Calculations on the initial uptake of HfCl4 after the inhibitor butylphosphonic acid (100 Pa; a full layer wherever it stays) on pair of bare Mo(110) and, as its reference, amorphous SiO₂ with 4.1 OH/nm² (precursor at 10 Pa) with transition-state theory on r2SCAN+rVV10 (no better than guessing on published processes) (remark: this method missed its lab check on sticking probabilities; first steps on ideal surfaces, not a film's selectivity; one patch of a glass that a learned potential made; the slab has a lower form; this approach missed its lab check on selectivity; uptake on Mo(110) is rough; uptake on SiO2 may be too high) yield a log10[uptake rate on Mo(110) / uptake rate on SiO₂] at 150 °C of -18.2.